cubic Ti-Ru-Os compound Ti2RuOs [Fm-3m, cubic] (double counting: fixed, bands: r2scan, kelvin: 600) was studied in r2SCAN+DMFT at 600 K with a fixed double counting, paramagnetic, where its DMFT gap in the paramagnetic phase equals 0.0 eV, its DFT+DMFT mass enhancement factor equals 1.07, its DMFT Sommerfeld coefficient Cel/T per formula unit equals 1.7 mJ/(mol K²), its max. long-lived local moment mz (DMFT, PM phase) equals 0.03 Bohr magnetons and its maximum instantaneous local moment along a single axis (DMFT) equals 1.53 Bohr magnetons.
Within DFT-r2SCAN, tetragonal iron cobalt aluminum silicide (Fe2Co4AlSi) [P4/mmm, tetragonal] is found to have a mean atomic volume of 11.1 Å3/atom.